| formula | space group | system | theory | remark | result |
|---|---|---|---|---|---|
| Ag₅CuB₁₀O₁₈ | P2₁, #4 | - | r²SCAN | - | density 4.87 g/cm³; energy above competing phases 36 meV/atom; cohesive energy 5.81 eV/atom |
| Ba$_{3}$Si$_{6}$O$_{12}$N$_{2}$ | No. 8 | (11$\bar{1}$) facet | r²SCAN | may be polar | surface energy 0.97 J/m2 |
| SmNb3O9 | Pna21 | ion: O, by: vacancy, directions: 1 | r²SCAN (on a learned potential's structures, which DFT didn't relax again where its forces were small, with any size correction from that potential's own relaxations) | - | migration barrier for O by vacancies along the easiest path 0.45 eV |
| LiScS$_{2}$ | No. 59 | - | DD-r²SCANH | - | calculated band gap 2.83 eV |